Computed values

Q: What does DFT-r2SCAN give for the (110) surface of FePtNi2 [Pmmm] (8.4 Å film) (remark: doubtful: it includes the strain energy of another functional's geometry)?
A: The γ_surf is 1.87 J/m2.

Q: What does DFT-PBEsol give for NaCl-type SrO(001) surface (d_slab = 15.4 Å)?
A: The γ_surf is 0.57 J/m2.

Task: estimate the DFT (LDA) result for Mo(110) surface (d_slab = 6.7 Å).
Answer: γ_surf 3.51 J/m2
Measurements on Mo (bcc, Im-3m) find a mean surface energy of 2.2 J/m².

Q: What does PET-OMat-S (machine-learned potential) give for NiAuSn2(11-20) surface [P-3m1] (d_slab = 6.3 Å)?
A: The γ_surf is 0.80 J/m2.

Task: estimate the DFT (LDA) result for TaNbN2(11-20) surface [P-6m2] (d_slab = 8.9 Å) (remark: doubtful: it includes the strain energy of another functional's geometry).
Answer: γ_surf 3.06 J/m2

Q: What does PET-OMat-S (machine-learned potential) give for the (11-20) surface of WMoN2 [P63/mmc] (4.2 Å film)?
A: The γ_surf is 2.10 J/m2.

Q: What does PET-OMAD-S+D3(BJ) (machine-learned potential) give for the (110) surface of zinc-blende CdTe [F-43m] (9.2 Å film)?
A: The γ_surf is 0.47 J/m2.

Q: What does DFT-PBE give for NbRuAl2(100) surface [I-4m2] (d_slab = 5.9 Å) (remark: doubtful: it includes the strain energy of another functional's geometry)?
A: The γ_surf is 1.91 J/m2.

Q: What does DFT-PBEsol give for HfZr5Au2Ag(100) surface [Fmm2] (d_slab = 6.9 Å)?
A: The γ_surf is 1.85 J/m2.

Task: estimate the DFT-r2SCAN result for GaAlP2(010) surface [Pmc2_1] (d_slab = 13.4 Å) (remark: doubtful: it includes the strain energy of another functional's geometry).
Answer: γ_surf 0.77 J/m2

Q: What does DFT-PBEsol give for the (010) surface of PdAuSn8 [C222] (5.8 Å film)?
A: The γ_surf is 0.39 J/m2.

Q: What does PET-OMAD-S (machine-learned potential) give for Zn4S3Se(11-20) surface [P3m1] (d_slab = 3.8 Å)?
A: The γ_surf is 0.36 J/m2.

Q: What does PBE+D3(BJ) give for tetragonal rutile SnO2(100) surface (d_slab = 12.1 Å)?
A: The γ_surf is 1.41 J/m2.

Q: What does PET-OMAD-S (machine-learned potential) give for MgCu3(11-20) surface [R-3m] (d_slab = 4.1 Å)?
A: The γ_surf is 1.29 J/m2.

Task: estimate the MACE-MPA-0 (machine-learned potential) result for Al3P2As(010) surface [Imm2] (d_slab = 5.9 Å).
Answer: γ_surf 0.84 J/m2

Q: What does PET-OMAD-S (machine-learned potential) give for the (010) surface of MgZn3O4 [Amm2] (7.8 Å film)?
A: The γ_surf is 2.81 J/m2.